Q: What does PBE0-D3(BJ) give for gaseous Li(OiPr)?
A: The dipole moment is 5.45 D, the orbital energy of the HOMO is -5.78 eV, the computed HOMO–LUMO gap is 4.75 eV, the ZPVE is 256.9 kJ mol⁻¹, the absolute entropy at 298 K (standard state) is 321 J/(mol K) and the harmonic frequency of the strongest IR band is 1283 1/cm.

Q: What does RPBE//rev-vdW-DF2 give for the reaction Ti(N(CH3)2)2Cl* → Ti(N(CH3)2)2* + Cl* on Si-terminated C54-TiSi2(111) (remark: this method puts whole depositions too far uphill)?
A: The reaction energy with each species adsorbed separately is 0.38 eV.

Q: What does rev-vdW-DF2 give for the formation of Mo(N(CH3)2)* and N(CH3)2* from Mo(N(CH3)2)2* on the Mo(321) slab?
A: The length of the breaking Mo-N bond in the transition state is 2.56 Å, the transition-state imaginary-mode wavenumber with immobile slab atoms, sign dropped is 144 1/cm, the Q_ads^TS (Bader, net) is -0.73 e and the ZPE correction to Ea,fwd is -0.01 eV.

Task: estimate the HSE06 on r²SCAN geometries result for an O atom (bonded to 2 In and 2 Zn; 3.17 Å from the defect) at an O vacancy holding two H (charge 0; as two H on metals; the missing O was bonded to 1 In and 3 Zn; nearest metals Zn at 2.1 Å, Zn at 2.1 Å, Zn at 2.3 Å, In at 2.3 Å and Zn at 3.2 Å) in non-crystalline In-Zn oxide of metal composition In:Zn = 1:3 (remark: such values missed their lab check; a learned potential made the glass).
Answer: ¹⁷O quadrupole coupling C_Q (eQV_zz/h) 1.83 MHz

Q: What does RPBE + defect scattering theory give for Ti on Ni's site in NiAl [Pm-3m] (remark: not checked against measurements; it's magnetic in only some functionals)?
A: The dρ_0/dc (c → 0) is 18.7 μΩ cm per at.%.

Task: estimate the PBEsol on HSE06 geometries result for iron at an interstitial site in alpha-quartz SiO2 (charge +2, spin 2, about C1 symmetry, nucleus: Si with 4 O at 1.60 to 1.68 Å, 3.6 Å from the atom with the most spin) (remark: the isotropic part lacks core polarization).
Answer: isotropic ²⁹Si hyperfine parameter A_iso -1.68 MHz and ²⁹Si dipolar hyperfine coupling T (A∥ = a_iso + 2T) -0.38 MHz

Task: estimate the r2SCAN meta-GGA result for an O atom (bonded to 1 In, 1 Ga and 1 Zn; 3.24 Å from the defect) at an O vacancy holding one H (charge -1; as H on metal; the missing O was bonded to 2 In and 1 Ga; nearest metals Ga at 1.8 Å, In at 2.2 Å, Zn at 2.7 Å, Ga at 3.0 Å and In at 3.2 Å) in InGaZnO4 (amorphous, low density, 4.75 g/cm³) (remark: such values missed their lab check; a learned potential made the glass; it may ionize in a larger cell; metals trap two of the electrons, and in HSE06 such forms are almost never as stable as charge +1).
Answer: ¹⁷O quadrupole coupling C_Q (eQV_zz/h) 3.42 MHz and electric-field-gradient (EFG) asymmetry η 0.88

Q: What does r²SCAN+rVV10//rev-vdW-DF2 give for the reaction Cu(cod)* → Cu* + cod* on Cu(111) (cod: 1,5-cyclooctadiene) (remark: this method puts whole depositions too far uphill)?
A: The reaction energy with each species adsorbed separately is 0.98 eV.

Task: estimate the RPBE//rev-vdW-DF2 result for *SiHF3 → *SiHF2 + *F on t-MoSi2(112) (tetragonal phase, Si-terminated) (remark: not checked against measurements).
Answer: reaction energy with each species adsorbed separately -0.79 eV

Task: estimate the ωB97M-V//ωB97X-D3(BJ) result for gaseous Hf(EtCp)(NMe2) (name: (dimethylamido)(ethylcyclopentadienyl)hafnium).
Answer: contribution of hafnium 5d atomic orbitals to the molecular orbital holding the excess electron in the relaxed anion 76 %, contribution of carbon 2p atomic orbitals to the molecular orbital holding the excess electron in the relaxed anion 13 %, contribution of hafnium 6s atomic orbitals to the molecular orbital holding the excess electron in the relaxed anion 6 % and r_rms of the extra electron's orbital in the relaxed anion 1.9 Å

Task: estimate the transition-state theory on r²SCAN+rVV10 result for the reaction Ru(EtCp)2 → Ru(EtCp)* + EtCp* (Ru(EtCp)2 = bis(ethylcyclopentadienyl)ruthenium) at a full inhibitor layer of butanal (bound by butanal → C4H7O* + ½ H2; 6.1 per nm²) on bare Co(0001) (1.47 nm² cell, gas at 10 Pa) (remark: not checked against measurements; a structure isn't fully relaxed; a surface atom is drawn up, over an unknown barrier; from a constrained structure, not a true saddle; the top may be a constrained point on the way into the layer; with estimated vibrations).
Answer: log10 of the frequency factor for reaction of the adsorbed molecule in s⁻¹ at 250 °C 13.1 and log10 k_fwd (k_fwd in s⁻¹, adsorbed reactant) at 250 °C -35.0

Q: What does HSE06 hybrid DFT give for iron on the carbon site in 4H-SiC [No. 186] (on the 2a site with 4 Si neighbours at a mean 1.89 Å) (remark: this method missed its lab check on levels)?
A: The luminescence band width at 300 K for capture of a hole by the defect with charge 0 is 0.48 eV.

Task: estimate the r2SCAN meta-GGA result for phosphorus trapped by the silicon vacancy in NiSi [No. 62] (P next to 6 Ni and 2 Si).
Answer: P vibrational energy ħω (lowest of three modes, frozen host lattice) 32 meV, P vibrational energy ħω (middle of three modes, frozen host lattice) 38 meV and energy of the highest of the three local vibrational modes of P in a frozen host lattice 44 meV

Task: estimate the scalar-relativistic r²SCAN result for a two-atom system of uncharged Y and Bi in free space (lowest electronic state found, classical scattering by the repulsive part of the potential, Bi striking Y at rest, by laboratory energy) (remark: not checked against measurements).
Answer: stopping cross section due to elastic nuclear collisions at 335 eV 837 eV Å², stopping cross section due to elastic nuclear collisions at 1005 eV 1570 eV Å², stopping cross section due to elastic nuclear collisions at 3351 eV 2930 eV Å² and stopping cross section due to elastic nuclear collisions at 10052 eV 4820 eV Å²

Task: estimate the PBE0-D3(BJ)//ωB97X-D3(BJ) result for the electron-induced loss of a singly charged hydrogen cation from gas-phase CH2(SiH3)2 leaving neutral SiH3CHSiH3 and 2 free electrons (parent molecule: 1,3-disilapropane) (remark: not checked against measurements).
Answer: thermochemical reaction threshold ΔE(0 K) 17.70 eV

Q: What does r²SCAN-D4//ωB97X-D3(BJ) give for gaseous Ti(NEtMe)2 (name: bis(ethylmethylamido)titanium) (remark: not checked against measurements)?
A: The IE_v is 5.75 eV, the adiabatic ionization energy (AIE) including structural rearrangement of the cation is 5.26 eV, the electron affinity (vertical) is 0.13 eV, the AEA is 0.17 eV and the E(neutral) − E(anion) at the anion's equilibrium geometry is 0.23 eV.